When the etch step (*NH)Si(CH3)3 + HF(g) + H2O(g) → *NH2 + H2O(g) + SiF(CH3)3(g) (HF breaking the last Si-N back bond, with H2O as the proton's relay) on α-cristobalite SiO2(101) with 4.9 single silanols per nm² (1.63 nm² cell) is calculated with HSE06-D3(BJ)//r2SCAN+rVV10 with a ωB97M-V cluster correction (remark: not checked against measurements; a proton is already shared or passed in the adsorbed state), the pre-reaction coadsorption energy of the two molecules (negative values indicate binding) is -1.44 eV.